DFT results

## Co in P63/mmc, in compression along [0001], other stresses relaxed
DFT-PBEsol results
remark: not checked against measurements
theoretical compressive strength at the first true-stress peak: 57.8 GPa
nominal compressive strain at the stress maximum: 16 %
σ_ideal/E: 0.139